First-principles data

Crystal	Symmetry	Functional	Calculated energy gap including spin-orbit interaction [eV]
K4RhIr3S8	R-3m	DFT (r2SCAN)	1.14